Q: What does GGA-PBE give for neutral Al on the Sb site in Al<sub>3</sub>InSb<sub>4</sub> in P-43m (32-atom simulation cell)?
A: The mean outward shift of the defect site's first shell of neighbours is -0.124 Å and the largest shift of a host atom is 0.246 Å.

Task: estimate the r²SCAN+rVV10 result for Bi<sub>5</sub>SbSe<sub>3</sub>Te<sub>3</sub> in P3m1.
Answer: lattice constant a 4.299 Å and lattice constant c 24.00 Å